Computed values

Q: What does r2SCAN give for NaSrFe4As4 (Cmmm)?
A: The principal EFG component V_zz at the Na site is 0.38 ×10²¹ V/m², the η of the EFG at Na is 0.28, the magnitude of C_Q(Na) is 0.965 MHz, the highest zero-field quadrupole resonance frequency of the Na nuclei is 0.489 MHz, the principal EFG component V_zz at the Sr site is -1.91 ×10²¹ V/m² and the η of the EFG at Sr is 0.37.